gas-phase reaction Ir(EtCp)(CO)2 + NH$_{2}$ → Ir(cyclo[C(CH$_{2}$CH$_{2}$)CHCHCHCH])(CO)$_{2}$ + NH$_{3}$
functional: ωB97X-D3(BJ)
Hirshfeld charge of Ir in the first product: 0.04 e
d(N–H) of the new bond in the second product: 1.01 Å
N-H Mayer BO (bond formed, product 2): 1.00
Hirshfeld partial charge q(N) in the second product: -0.33 e